Calculated properties

## Cd1 Na2 S1 Te1 (P3m1)
PBEsol+D3 results
formation energy: -0.93 eV per atom